Computed values

m-hafnium oxide, pair made of a tungsten-for-hafnium substitution and a calcium-for-hafnium substitution (W_Hf–Ca_Hf), charge -1, spin 1/2, about C1 symmetry, nucleus: Hf with 7 O at 2.04 to 2.23 Å, 3.41 Å from the atom with the most spin by HSE06 (remark: hardly checked against measurements for such a metal; the isotropic part lacks core polarization) -> isotropic ¹⁷⁷Hf hyperfine coupling a 24.9 MHz, axial ¹⁷⁷Hf hyperfine coupling b (A∥ = a + 2b) 0.81 MHz